Simulation summary

r2SCAN run on K4AuI2Cl (Cmmm) finished: total energy with respect to the P-1-ordered phase = 7.282 meV per atom
LDA run on Sn2S3Se (P1) (remark: doubtful: it includes the strain energy of another functional's geometry) finished: total energy with respect to the P-1-ordered phase = 1.931 meV per atom